{"compound": "Fe₂Pt₅Ni₇", "space_group": "P4/mmm", "system": "point defect Zn_Ni (site 3 of 4), 14.3% Zn", "method": "PBEsol", "density of states within about 0.4 eV of the Fermi energy [states/eV per atom]": 1.163, "spin polarization near the Fermi level [%]": -38.25, "net spin magnetic moment per cell [Bohr magnetons]": 10.49, "largest atomic spin magnetic moment [Bohr magnetons]": 2.794}
{"compound": "CrIr₂Rh", "space_group": "P4/mmm", "system": "point defect Vac_Rh×, 32-atom cell", "method": "PBEsol", "density of states within about 0.4 eV of the Fermi energy [states/eV per atom]": 0.896, "spin polarization near the Fermi level [%]": 34.69, "largest atomic spin magnetic moment [Bohr magnetons]": 1.678}
{"compound": "CaFeTeO6", "space_group": "P312", "system": "neutral Ca interstitial, 27-atom cell", "method": "r2SCAN", "largest host-atom relaxation distance [Å]": 0.280}
{"compound": "Cu₂Bi₂O₂SSe", "space_group": "P4mm", "method": "r²SCAN+D3(BJ)", "unit cell dimension a [Å]": 3.872, "cell length c [Å]": 8.736, "density [g/cm^3]": 8.722, "⟨dNN⟩ [Å]": 2.348, "average layer spacing d_avg [Å]": 8.736}
{"compound": "Ti₂GeO₆ (001)", "space_group": "P4₂/mnm", "system": "13.2 Å film", "method": "PBEsol", "valence band maximum below the vacuum level [eV]": 5.9}
{"compound": "Sr₂TiAlO₆", "space_group": "Fm3̄m", "system": "point defect La_Sr, 1 in 8", "method": "r2SCAN", "unit cell dimension a [Å]": 7.701, "average nearest-neighbor distance at the 12-coordinate dopant site [Å]": 2.686, "lattice volume change on a per-atom basis [%]": -0.094}
{"compound": "Sr2Pt2Sn", "space_group": "C2/c", "method": "r2SCAN", "E_f [eV per atom]": -1.0}
{"compound": "Bi2STeCl2", "space_group": "P3m1", "system": "I substituting for Cl (site 1 of 2), 1 in 8", "method": "HSE06+D3(BJ)", "calculated max. energy gap near EF [eV]": 1.427, "calculated HOMO-LUMO gap [eV]": 1.427}
{"compound": "AlN", "space_group": "F-43m", "system": "Zr substituting for Al, 1 in 27", "method": "PBEsol", "substitutional energy [eV]": 2.0}
{"compound": "Cs2IrClBr5", "space_group": "I4mm", "system": "neutral Br vacancy (site 1 of 2), 36-atom cell, from the pure elements", "method": "SevenNet-l3i5 (machine-learned potential)", "defect formation energy [eV]": 1.3}
{"compound": "Rb₂RuCl₄Br₂ (100)", "space_group": "I4/mmm", "system": "7.1 Å film", "method": "PBEsol", "density of states within about 0.2 eV of the Fermi energy [states/eV per atom]": 0.683, "spin polarization near the Fermi level [%]": -99.97, "largest atomic spin magnetic moment [Bohr magnetons]": 1.294}
{"compound": "HgZn5Se3Te3", "space_group": "Cm", "system": "neutral Se-on-Te antisite (site 2 of 3), 36-atom cell, from the pure elements", "method": "PBEsol", "defect formation energy [eV]": -0.5}
{"compound": "CsRbCa₂As₂", "space_group": "P4mm", "method": "HSE06", "average volume per atom [A^3/atom]": 36}
{"compound": "CoSn₄", "space_group": "Ccce", "method": "PBEsol", "average volume per atom [A^3/atom]": 22}
{"compound": "TiAuIn₂", "space_group": "P4/mmm", "system": "point defect Pb_In, 1 in 16", "method": "SOGGA", "density of states within about 0.4 eV of the Fermi energy [states/eV per atom]": 0.545}
{"compound": "L12 TiIr3", "space_group": "Pm-3m", "method": "r²SCAN+SOC", "density of states within about 0.2 eV of the Fermi energy [states/eV per atom]": 0.645, "Fermi velocity averaged over the Fermi surface [10⁵ m/s]": 4.676}
{"compound": "Au₃Ag₂In₃", "space_group": "C2/m", "system": "point defect Sn_In (next to 4 Ag and 6 Au), 1 in 9", "method": "r2SCAN", "substitutional energy [eV]": 0.4}
{"compound": "MgSc₅Pt₄", "space_group": "P4/mmm", "system": "point defect Vac_Sc× (site 2 of 3), 40-atom cell, from the pure elements", "method": "r²SCAN+SOC", "remark": "doubtful: it includes the strain energy of another functional's geometry", "defect formation energy [eV]": 1.9}
{"compound": "LaCoNiP2", "system": "(100) film, about 8 Å thick, with Y for the outermost La", "method": "PBEsol", "work function [eV]": 4.3}
{"compound": "ordered Sn₀.₆Si₀.₂Ge₀.₂", "space_group": "Imma", "method": "PBEsol", "HV (empirical estimate) [GPa]": 4.079, "polycrystalline P-wave velocity [km/s]": 4.104, "transverse elastic wave velocity in the polycrystal [km/s]": 2.273, "Debye temperature ΘD from the average sound velocity [K]": 245.3}
{"compound": "BaZnO2", "space_group": "Pna21", "system": "(100) surface, 15.8 Å film", "method": "HSE06", "electron affinity (EA) [eV]": 0.6}
{"compound": "Mg₅Sc₃", "space_group": "Cmmm", "system": "point defect Vac_Mg× (site 3 of 3), 32-atom cell", "method": "v2-sregTM", "density of states within about 0.4 eV of the Fermi energy [states/eV per atom]": 0.939}
{"compound": "Sc₂RhZn", "space_group": "Fm3̄m", "system": "point defect Vac_Rh×, 32-atom cell, from the pure elements", "method": "PET-OMAD-S (machine-learned potential)", "defect formation energy [eV]": 2.6}
{"compound": "NbMoNi₂Al₄", "space_group": "P4̄m2", "system": "point defect Mo_Al× (next to 4 Al, 2 Mo, 2 Nb and 4 Ni), 32-atom cell, from the pure elements", "method": "MACE-MPA-0 (machine-learned potential)", "defect formation energy [eV]": 0.8}
{"compound": "rubidium hydrosulfide (010)", "space_group": "P2₁/m", "system": "10.1 Å film", "method": "HSE12s", "electron affinity (EA) [eV]": 1.5}
{"compound": "Nb₅B₂As", "space_group": "Fmmm", "system": "point defect Vac_Nb× (14-fold site), 32-atom cell, from the pure elements", "method": "PET-OMat-S (machine-learned potential)", "defect formation energy [eV]": 2.6}
{"compound": "ordered Ga₀.₄Al₀.₆Sb", "space_group": "I4̄m2", "system": "point defect Vac_Ga×, 30-atom cell, from the pure elements", "method": "r²SCAN+D3(BJ)-ATM", "remark": "doubtful: it includes the strain energy of another functional's geometry", "defect formation energy [eV]": 3.0}
{"compound": "HfTiTaPd", "space_group": "P4mm", "system": "(110) surface, 4.6 Å film", "method": "r2SCAN", "⟨dNN⟩ [Å]": 2.620, "slab thickness between the outermost nuclei [Å]": 2.458, "minimum atomic pair distance r_min [Å]": 2.576}
{"compound": "Mg2YCu9", "space_group": "R-3m", "method": "PBEsol", "B0 [GPa]": 115}
{"compound": "Pb2CGe", "space_group": "R3m", "system": "(11-20) surface, 6.1 Å film", "method": "PBEsol+D3(BJ)", "density of states within about 0.2 eV of the Fermi energy [states/eV per atom]": 0.341}
{"compound": "Ti₄CoAl₃ (010)", "space_group": "Cm", "system": "7.5 Å film", "method": "r²SCAN+rVV10", "remark": "doubtful: it includes the strain energy of another functional's geometry", "surface energy σ [J/m^2]": 2.1}
{"compound": "α-Zr₂N₂S", "system": "point defect C_N, 1 in 12", "method": "SevenNet-l3i5 (machine-learned potential)", "substitutional energy [eV]": 3.0}